With r²SCAN on r²SCAN+rVV10 geometries, we obtain for a Si atom (in C2H8NSi; bonded to 2 H and N, and to O of the surface) of the adsorbed product of the step O-SiH(NMe2)2* → O-SiH2(NMe2)* + MeN=CH2 (earlier: SiH(NMe2)3 binds at O-H and loses NMe2 as HNMe2) on α-cristobalite SiO₂(101) slab with single (Q3) silanols at a coverage of 4.9 nm⁻² (at a coverage of 0.61/nm²) (remark: the product may have lower forms) a Bader charge of Si (ground state) of 2.90 e, a Bader charge of Si (with the core hole, counting its charge) of 2.49 e and an adsorbate's gain of Bader electrons with the core hole (which overstates the charge transfer) of 0.23.
With r2SCAN, we obtain for the Hᵢ-Si_Hf associate in ordered Hf₀.₅Zr₀.₅O₂ (Pc) (polar orthorhombic phase, Hf and Zr in alternate (001) planes, charge +1, atom: Si with 6 O at 1.77 to 1.88 Å, part of the defect) a Bader charge of Si (ground state) of 3.20 e.
With r²SCAN on r²SCAN+rVV10 geometries, we obtain for a surface Si atom (bonded to 3 Si, and to Hf of the adsorbate; 1.1 Å below the adsorbate-free surface's top heavy atom) beside reacted HfCl4 (split into Cl3Hf (on Si) and Cl (on Si)) on bare Si(111), with adatoms and rest atoms (2×2) (at a coverage of 0.65/nm²) (remark: the real surface's full reconstruction is left out; other products may be lower) a Bader charge of Si (ground state) of -0.19 e and a Bader charge of Si (with the core hole, counting its charge) of -1.26 e.
With r2SCAN, we obtain for the Hᵢ-Si_Ga associate in β-gallia (charge 0, on the Ga site with 4 O at 1.84 to 1.87 Å, atom: Si with 1 H at 1.55 Å and 4 O at 1.70 to 1.75 Å, part of the defect) a Bader charge of Si (ground state) of 3.16 e.
With r²SCAN on r²SCAN+rVV10 geometries, we obtain for a surface Si atom (bonded to 3 Si and 4 Ti, and to O of the adsorbate; level with the adsorbate-free surface's top heavy atom) beside intact adsorbed acetic acid on clean (001) face of TiSi₂ in the C54 structure (at a coverage of 0.64/nm²) (remark: the thin slab distorts; the surface is metastable, as it has a lower form) a Bader charge of Si (ground state) of 0.13 e and a Bader charge of Si (with the core hole, counting its charge) of -0.41 e.
Calculations on a Si atom (in SiH3; bonded to 3 H, and to 3 Mo of the surface) of the adsorbed product of the step SiH3(NiPr2) → SiH3* + NiPr2* on adsorbate-free Mo (110) facet (at a coverage of 0.89/nm²) with r²SCAN on r²SCAN+rVV10 geometries (remark: the product may have lower forms) yield a Bader charge of Si (ground state) of 1.13 e, a Bader charge of Si (with the core hole, counting its charge) of 0.15 e and an adsorbate's gain of Bader electrons with the core hole (which overstates the charge transfer) of 1.10.
With r2SCAN, we obtain for C on N's site next to a vacancy of O in Si2N2O (Cmc21) (charge -1) a Bader charge of Si (one atom 1.0 Å from the defect's centre) of 2.38 e, a Bader charge of N (one atom 2.4 Å from the defect's centre) of -2.30 e, a Bader charge of N (one atom 2.5 Å from the defect's centre) of -2.30 e, a Bader charge of Si (one atom 2.5 Å from the defect's centre) of 3.05 e, a Bader charge of Si (one atom 2.6 Å from the defect's centre, the lower in value of 2 sorts there) of 2.12 e and a Bader charge of Si (one atom 2.6 Å from the defect's centre, the higher in value of 2 sorts there) of 3.05 e.
With r²SCAN on r²SCAN+rVV10 geometries, we obtain for a Si atom (in Cl3Si; bonded to 3 Cl, and to O of the surface) of reacted SiCl4 (split into Cl3Si (on O and Zr) and Cl (on Zr)) on bare, unpassivated (1̄11) surface of the monoclinic polymorph of ZrO₂ (at a coverage of 0.75/nm²) (remark: other products may be lower) a Bader charge of Si (ground state) of 2.98 e, a Bader charge of Si (with the core hole, counting its charge) of 2.63 e and an adsorbate's gain of Bader electrons with the core hole (which overstates the charge transfer) of 0.32.